DFT-PBEsol gives rhombohedral Pb2Cd2S3Te [R3m] a formation energy per atom of -0.39 eV per atom.
vdW-DF-C09 predicts that RuCrSb2 [Pmc21] (remark: doubtful: it includes the strain energy of another functional's geometry) has a formation energy per atom of 0.13 eV per atom.
DFT-r2SCAN gives rhombohedral Rh4Ir [R-3m] a formation energy per atom of -0.01 eV per atom.
rVV10 predicts that monoclinic C18H10Br2O2S2 [P2_1/c] has a formation energy per atom of -0.17 eV per atom.